DFT results

Crystal & System & Functional & Remark & log10 of the net rate per site in s⁻¹ at 250 °C, ignoring competing reactions & log10 of the net rate per site in s⁻¹ at 400 °C, ignoring competing reactions & log10 of the net rate per site in s⁻¹ at 550 °C, ignoring competing reactions \\
\hline
a-HfO$_{2}$ (6.7 OH/nm²) & reaction MoO2Cl2 → MoO2Cl* + Cl* at a full inhibitor layer of 3-hexyne (bound by hexyne + H* → C6H11*; 2.5 per nm²), less one molecule per cell,, 1.19 nm² cell, gas at 10 Pa & transition-state theory on HSE06-D3(BJ)//r2SCAN+rVV10 & not checked against measurements; from a constrained structure, not a true saddle; in the adsorbed product the ligand only bridges to the surface; no saddle was found; one patch of a glass that a learned potential made; the product can fall back, so it assumes a further step that takes 1 s; with estimated vibrations & 2.1 & -1.4 & -3.6 \\